* cubic MgS(100)/monoclinic La2SiO5(100) interface: r2SCAN+rVV10 work of separation 0.954 J/m2, shortest film–substrate distance 2.00 angstrom, interfacial dipole energy 1.63 eV